non-crystalline InGaZnO$_{4}$, In atom (with a share of the trapped electrons; neighbours O at 2.13, 2.15, 2.21, 2.40 and 2.43 Å; nearest metal In at 2.84 Å; 3.62 Å from the defect) at interstitial H (charge -1; as a hydroxyl; nearest metals Zn at 2.4 Å, Zn at 2.5 Å, In at 2.6 Å, Zn at 3.0 Å and Ga at 3.4 Å) | LAK ΔSCF on r2SCAN geometries (remark: not checked against measurements; a learned potential made the glass; metals trap two of the electrons, and in HSE06 such forms are almost never as stable as charge +1; without the cell's charged background, about 0.2 eV higher per unit of positive charge) | In 3d core-level shift (CLS) from the mean In binding energy in the pristine film -0.35 eV
bixbyite In2O3 [Ia-3], N on O's site next to a vacancy of In, charge +2, on the In site with 6 O at 2.13 to 2.23 Å, atom: In with 5 O at 2.07 to 2.17 Å, 2.3 Å from the defect | r2SCAN ΔSCF (remark: such values missed their lab check, which had only other elements) | indium 3d core-electron binding energy minus its value at the same site in the defect-free lattice 1.11 eV | In 3d core-level shift with respect to the site-averaged pristine bulk value 1.12 eV | initial-state component of the indium 3d XPS chemical shift, referenced to the same crystallographic site in the defect-free host 1.16 eV | final-state term of the In 3d CLS (referenced to the equivalent site in the defect-free bulk) -0.05 eV
amorphous In-Ga-Zn oxide (In:Ga:Zn = 4:1:1), In atom (neighbours O at 2.12, 2.14, 2.15 and 2.15 Å; H at 1.81 Å; nearest metal In at 3.17 Å; 1.81 Å from the defect) at interstitial H (charge -1; as H on metal; nearest metals In at 1.8 Å, In at 2.0 Å, In at 2.4 Å, In at 3.2 Å and In at 3.6 Å) | HSE06 ΔSCF on r2SCAN geometries (remark: not checked against measurements; a learned potential made the glass; the structure isn't a minimum in HSE06; usually not the lowest form at this charge; includes a lasting rearrangement of the glass; without the cell's charged background, about 0.2 eV higher per unit of positive charge) | In 3d core-level shift (CLS) from the mean In binding energy in the pristine film 0.18 eV
amorphous 5:1:6 indium-gallium-zinc oxide, In atom (with a share of the trapped electrons; neighbours O at 2.09, 2.12, 2.19 and 2.25 Å; nearest metal Zn at 3.02 Å; 2.27 Å from the defect) at an O vacancy (charge 0; the missing O was bonded to 2 In and 2 Zn; nearest metals Zn at 2.1 Å, In at 2.3 Å, Zn at 2.3 Å, In at 2.5 Å and Zn at 2.9 Å) | HSE06 ΔSCF on r2SCAN geometries (remark: not checked against measurements; a learned potential made the glass; it may ionize in a larger cell) | In 3d core-level shift (CLS) from the mean In binding energy in the pristine film -0.91 eV
amorphous In-Ga-Zn oxide (In:Ga:Zn = 5:1:3), nearest metal to an H on metal at an O vacancy holding two H (charge 0) | HSE06 ΔSCF on r2SCAN geometries (remark: not checked against measurements; a learned potential made the glass; some sites include a lasting rearrangement of the glass) | mean In 3d core-level binding-energy shift over 6 In sites (relative to the In mean in the defect-free film) 0.11 eV | In 3d XPS binding-energy shift from the element's average in the defect-free film (lowest of 6 sites occupied by In) -0.64 eV | In 3d chemical shift with respect to the average In 3d binding energy in the defect-free film, highest of 6 sites where that atom is indium 0.64 eV | 1σ width of the In 3d core-level shift (CLS) distribution for the 6 sites where that species is In 0.43 eV